Simulation summary

formula & space group & system & method & result \\
\hline
ScBi3Sb2Te9 & P3m1, #156 & +1% strain applied along the [11-20] axis & HSE06+D3 & mean transverse normal strain -0.305 % \\
Li8WSe3O16 & P2 & - & LDA & V/N 9.7 Å³/atom \\
intermetallic Co3Ni8 & C2/m, #12 & - & EAM (force field) & bulk modulus 180 GPa \\
manganese titanium antimonide (MnTiSb2) & P-3m1, #164 & ferromagnetic alignment & PBEsol & total magnetic moment per atom 0.81 μ_B/atom \\